Calculated properties

1. CaAg5Al7 in Imm2: r²SCAN net spin moment 0.00 μB/atom
2. trigonal MgGeTeO6 in P312, trigonal: HSE net spin moment 0.00 μB/atom
3. orthorhombic LiLa2Ge3 in Fmmm, orthorhombic: r²SCAN+rVV10 net spin moment 0.00 μB/atom
4. Os2B3 in P63/mmc: r²SCAN net spin moment 0.00 μB/atom
5. hexagonal Ti3Ir2In3 in P-62m, hexagonal: r²SCAN net spin moment 0.00 μB/atom
6. monoclinic Sc2HfN3 in C2/m, monoclinic: r²SCAN net spin moment 0.00 μB/atom
7. orthorhombic La3HgO2 in Immm, orthorhombic: r²SCAN net spin moment 0.00 μB/atom
8. Y(SeH)2Br in P21/m: r²SCAN net spin moment 0.00 μB/atom
9. Al2Te3 in Cc: r²SCAN+rVV10 net spin moment 0.00 μB/atom
10. monoclinic Tb2MgIr2 in C2/c, monoclinic: r²SCAN (remark: 4f moments left out) net spin moment 0.00 μB/atom
11. tetragonal Cu2MoSe4 in I-42m, tetragonal: r²SCAN+D4 net spin moment 0.00 μB/atom
12. YSeCl in Pmmn: r²SCAN net spin moment 0.00 μB/atom